{"compound": "orthorhombic Pb3S2Se2Sn", "space_group": "No. 65", "method": "rev-vdW-DF2", "min. optical phonon freq. at Γ (imag. as negative) [cm^-1]": -67.10}
{"compound": "CdCo2P2", "space_group": "I4/mmm", "system": "+1.5% biaxial strain in the (100) plane", "method": "vdW-DF3-opt1", "min. optical phonon freq. at Γ (imag. as negative) [cm^-1]": 108.4}
{"compound": "tetragonal GaMoZn2", "space_group": "No. 123", "method": "PET-OMat-S (machine-learned potential)", "min. optical phonon freq. at Γ (imag. as negative) [cm^-1]": 130.2}
{"compound": "tetragonal Hf2RhTi", "space_group": "No. 123", "method": "DFT (r2SCAN)", "min. optical phonon freq. at Γ (imag. as negative) [cm^-1]": 83.94}
{"compound": "monoclinic Ba2GeO6Si", "space_group": "No. 4", "method": "DFT (r2SCAN)", "min. optical phonon freq. at Γ (imag. as negative) [cm^-1]": 47.76, "orientationally averaged electronic relative permittivity εr,∞": 2.947, "polarization-averaged long-wavelength refractive index": 1.717}
{"compound": "cubic InVO4 (indium orthovanadate)", "space_group": "No. 216", "method": "PBEsol+U", "min. optical phonon freq. at Γ (imag. as negative) [cm^-1]": -79.94}
{"compound": "trigonal Al2NP", "space_group": "No. 156", "system": "+0.5% equibiaxial strain in (0001)", "method": "DFT (PBEsol)", "min. optical phonon freq. at Γ (imag. as negative) [cm^-1]": 75.73}
{"compound": "NaMgBN2", "space_group": "I-4m2", "method": "DFT (PBEsol)", "remark": "doubtful", "min. optical phonon freq. at Γ (imag. as negative) [cm^-1]": 180.0}